DFT results

fluorinated (0001)-oriented alpha-phase Al2O3, fluorine areal density 10.2×10¹⁴ cm⁻², ligand transfer F* + Ga(CH3)3 → CH3* + GaF(CH3)2, which hands CH3 to a top Al atom (originally bonded to 2 O and 2 F), cell area 1.37 nm² by r2SCAN+rVV10 (remark: a ligand has nearly transferred in the adsorbed state; the starting site has a lower form) => ΔZPE_ads (before reaction) 0.08 eV
hydroxylated wurtzite ZnO(0001) with 5.6 bridging OH/nm², reaction O-SnBr3* + H2O → O-SnBr2(OH)* + HBr (co-reactant's ligand exchange; following O-H* + SnBr4 → O-SnBr3* + HBr; the grafted Sn is bonded to one O and one OH of the surface), surface supercell of 1.08 nm² by r2SCAN+rVV10 (remark: the polar slab has an unscreened field; the reference surface relaxed to a lower form) => zero-point vibrational energy (ZPVE) correction to the adsorption energy of the reactant before it reacts 0.14 eV
unpassivated Cu(111) surface, reaction Cu(acac)2 → Cu(acac)* + acac* (dissociative adsorption), surface supercell of 0.88 nm² by r2SCAN+rVV10 (remark: a bond of the adsorbed molecule has already changed) => zero-point vibrational energy (ZPVE) correction to the adsorption energy of the reactant before it reacts -0.05 eV
diamond(100)-(2×1) with 1 H per dimer carbon (2 per dimer), etch step (*C)2(*CH)CH + H2O(g) → (*C)2CH(OH) + *CH2 (H2O breaking the C-C dimer bond), in-plane cell area of 1.01 nm² by r2SCAN+rVV10 => zero-point vibrational energy (ZPVE) correction to the pre-reaction adsorption energy 0.02 eV, ZPE correction to the reaction energy (separated reactants → product) 0.21 eV
LaF3(0001), ligand transfer F* + Al(NMe2)3 → NMe2* + AlF(NMe2)2, which hands NMe2 to a top La atom (originally bonded to 9 F), 1.33 nm² cell by r2SCAN+rVV10 => ΔZPE_ads (before reaction) -0.01 eV, change in zero-point energy from the separated reactants to the separated products -0.01 eV
amorphous Si3N4 with 4.3 F and 4.3 NH per nm², etch step (*N)3SiF + CH3F(g) → (*N)2SiF2 + *N(CH3) (CH3F breaking the Si-N back bond), at the Si that starts bonded to F at 1.58, N at 1.73, N at 1.77 and N at 1.80 Å, whose 1.80 Å bond breaks, 1.16 nm² cell by r2SCAN+rVV10 (remark: one patch of a glass that a learned potential made; one site of one small amorphous model; the surface is metastable, as it has a lower form) => zero-point vibrational energy (ZPVE) correction to the pre-reaction adsorption energy 0.04 eV
Cl-covered Ge(001)-2×1, reaction BH3(g) + Cl* → BH2* + HCl(g) (exchange with a surface group; the two bonds swap partners) at a surface Ge atom, 2.56 nm² cell by r2SCAN+rVV10 => zero-point vibrational energy (ZPVE) correction to the adsorption energy of the reactant before it reacts 0.12 eV, zero-point correction to ΔE_rxn, from the separated reactants to the separated products 0.03 eV
bare bixbyite-type Y2O3(111), ligand transfer O* + SO2Cl2 → O-SO2Cl* + Cl*, which hands Cl to a top Y atom (originally bonded to 5 O), cell area 1.94 nm² by r2SCAN+rVV10 => ΔZPE_ads (before reaction) 0.04 eV, zero-point energy correction to the reaction energy, from separated reactants to product 0.06 eV
Si0.5Ge0.5(100)-(2×1), with one H on each dimer atom, etch step (*GeH)(*Si)2SiH + HCl(g) → (*Si)2SiHCl + *GeH2 (HCl breaking the Si-Ge dimer bond), at the Si that starts bonded to H at 1.49, Si at 2.35, Si at 2.36 and Ge at 2.46 Å, whose 2.46 Å bond breaks, 1.22 nm² cell by r2SCAN+rVV10 (remark: one random arrangement of the alloy) => zero-point vibrational energy (ZPVE) correction to the pre-reaction adsorption energy 0.03 eV, ZPE correction to the reaction energy (separated reactants → product) 0.06 eV
hydroxylated α-cristobalite SiO2(101) (single silanols, 4.9 OH/nm²), reaction In-O-H* + GaMe3 → In-O-GaMe2* + CH4 (next cycle's ligand exchange; following O-H* + InMe3 → O-InMe2* + CH4 and then O-InMe2* + H2O → O-InMe(OH)* + CH4 and then O-InMe(OH)* + H2O → O-In(OH)2* + CH4; the grafted In is bonded to one O and one OH of the surface), simulation cell of area 1.63 nm² by r2SCAN+rVV10 (remark: the starting surface has a lower form) => ΔZPE of adsorption prior to reaction 0.06 eV, zero-point vibrational energy (ZPVE) correction to the energy of reaction, from separated reactants to separated products 0.04 eV
α-AlF3(01-12) at its sixfold site, ligand transfer F* + SiBr4 → Br* + SiFBr3, which hands Br to a top Al atom (originally bonded to 6 F), 1.92 nm² cell by r2SCAN+rVV10 => ΔZPE_ads (before reaction) 0.03 eV, change in zero-point energy from the separated reactants to the separated products 0.00 eV